Calculated properties

When Sc2AuZn (Pmmn, no. 59) is calculated with r2SCAN, the plasma frequency is 3.55 eV, the rms electron group velocity at EF is 5.57 ×10⁵ m/s, the λ × ρ0 is 22.4 ×10⁻¹⁶ Ω m², the lowest free-carrier plasma energy is 1.83 eV, the plasma frequency along the direction where it is highest is 5.10 eV and the ρλ product along the best axis is 11.6 ×10⁻¹⁶ Ω m².
When Ba2FeOsO6 (R-3m, no. 166) is calculated with r2SCAN+U shifted to the HSE06 gap, the no(589 nm) is 2.48 and the index of refraction along c at a wavelength of 589 nm is 2.61.
When AuSe6Cl2 (P-1, no. 2) is calculated with r2SCAN+rVV10 shifted to the HSE06 gap, the index of refraction at 17° to the a-axis for a wavelength of 589 nm is 2.33, the principal refractive index at 589 nm (axis inclined 24° to c) is 3.03 and the refractive index for 589 nm light polarised at an angle of 45° to the b-axis is 3.15.
When K5LaO4 (Immm, no. 71) is calculated with r2SCAN shifted to the HSE06 gap, the long-wavelength refractive index is 1.76, the ε_inf is 3.11, the refractive index n (λ = 589 nm) is 1.83, the long-wavelength birefringence is 0.030, the refractive-index anisotropy at 589 nm is 0.038 and the Abbe number (νd) is 14.